IrPtO4 (P-3m1) (+0.8% biaxial strain in the (0001) plane) was studied in r2SCAN+rVV10, where its DOS within ~0.2 eV of EF equals 0.445 states/eV per atom, its E_strain equals 2.197 meV/atom and its average of the two in-plane principal stresses (tension taken as positive) equals 3.846 GPa. CaBaHf2O6 (P4/mmm) was studied in GGA-PBE, where its volume per atom equals 14.3 Å³/atom. Hg2Cd3S4Se (R3m) was studied in PET-MAD-S 1.6 (machine-learned potential), where its elastic stiffness c44 equals 11.95 GPa. SnGeSe2 (Pmc21) was studied in GW (G0W0@PBEsol), where its calculated minimum vertical band gap equals 1.159 eV. Experimentally, GeTe (amorphous) has an optical gap of 0.7 eV (298 K, Tauc gap). cubic GeTe (Fm-3m) was studied in r2SCAN+rVV10 (remark: doubtful: the gap is so narrow that the bands may be crossed or inverted), where its calculated band gap equals 0.12 eV. Within PBE+U, Sr2TiTaO6 (P4/mmm) is found to have a DOS within ~0.2 eV of EF of 0.218 states/eV per atom. In the lab, unstrained BP (zincblende, F-43m) shows an electron mass of 0.67 m_e (300 K). Within GGA-PBE, wurtzite boron phosphide (-1% biaxial strain in the (0001) plane) is found to have a conduction-band effective mass of 0.35 m_0. Within SCAN, manganese selenide (I-4m2) is found to have a largest on-site spin moment of 4.326 Bohr magnetons. Within rev-vdW-DF2, delta-MoN (P63mc) (-1.5% biaxial strain in the (0001) plane) is found to have a DOS within ~0.4 eV of EF of 0.407 states/eV per atom. Within PBE+U, 6H-Ba3FeIr2O9 is found to have a largest on-site spin moment of 4.210 Bohr magnetons. YMoSe3 (P3m1) (+2.4% biaxial strain in the (0001) plane) was studied in GGA-PBE, where its DOS within ~0.2 eV of EF equals 0.522 states/eV per atom, its spin polarization around the Fermi energy equals -31.55 % and its largest on-site spin moment equals 1.262 Bohr magnetons. Within LDA, C11b Cr2Al is found to have a volume per atom of 11.9 Å³/atom. MgZn3O4 (Imm2) was studied in GGA-PBEsol, where its volume per atom equals 11.3 Å³/atom. Within GGA-PBEsol, paraelectric LiNbO3 (R-3c) (+3% biaxial strain in the (0001) plane, other dimensions held) is found to have a mean nearest-neighbour distance of 2.017 Å, a shortest Li–X distance (X in the first shell) of 2.096 Å and a longest Li–X distance (X = first-shell neighbor) of 2.096 Å. InZnAlO4 (R3m) was studied in GGA-PBEsol, where its lowest zone-center optical phonon frequency (negative if imaginary) equals 66.08 cm-1. Within GGA-PBEsol, HfZr2Ni3Al3 (Amm2) (+2.25% biaxial strain in the (001) plane, other dimensions held) is found to have a mean nearest-neighbour distance of 2.580 Å, a shortest Al–X distance (X in the first shell) of 2.461 Å and a longest Al–X distance (X = first-shell neighbor) of 3.043 Å.